Calculated properties

SiO2 on Si0.75Ge0.25(110) strained to Si, Si dangling bond (backed by three Si, a centre of the Pb family) near the interface, 1.0 Å into the Si0.75Ge0.25 from interface 1; HSE06 (remark: one site in one model; one charge is only metastable; this method failed its lab check on Si and SiC); +1/0 trap level above the Si0.75Ge0.25 valence band edge -0.16 eV; trap level (+1/0) below E_C of Si0.75Ge0.25 1.05 eV; E_t − E_v (+1/0), a-SiO2 3.66 eV; depth of the (+1/0) defect level below the conduction band edge of amorphous SiO2 3.82 eV
hydrogen interstitial (H_i) in the vicinity of the interface between HfO2/SiO2 and Si0.75Ge0.25(001) coherently strained to silicon, 0.6 Å into the amorphous SiO2 from interface 4, the lower (001) face of Si0.75Ge0.25 against SiO2, bonded to 2 Si at charge +1, bonded to 1 Si at charge -1; r²SCAN (remark: one site in one model; a metastable level in HSE06; its depth differs with its charge; the same calculation in HSE06 missed its lab check); +1/-1 trap level above the Si0.75Ge0.25 valence band edge 0.18 eV
V_Si near the interface of Si0.75Ge0.25 grown pseudomorphically on Si(001), 4.8 Å into the Si from interface 1, at a site bonded to 4 Si; HISS (remark: one site in one model; one charge is only metastable; the same calculation in HSE06 missed its lab check); +2/+1 trap level above the Si0.75Ge0.25 valence band edge -0.10 eV